Computed values

unsupported (110) thin film of polar orthorhombic HfO2 (space group Pmn21) with a thickness of 5 metal-atom layers, hkl for a 3.4 × 5.1 × 3.8 Å cell, ε_biax = -3%, bare by r²SCAN+rVV10 (remark: not checked against measurements) -> in-plane stress along the cell's 7.01 Å edge (of the equally strained bulk crystal, positive if tensile) -9.70 GPa, in-plane stress perpendicular to the cell's 7.01 Å edge (of the equally strained bulk crystal, positive if tensile) -6.64 GPa, in-plane shear stress magnitude along the cell's 7.01 Å edge (of the equally strained bulk crystal) 3.03 GPa, surface stress along the cell's 7.01 Å edge (positive if tensile) 4.95 N/m, surface stress perpendicular to the cell's 7.01 Å edge (positive if tensile) 4.14 N/m, magnitude of the shear surface stress along the cell's 7.01 Å edge 0.75 N/m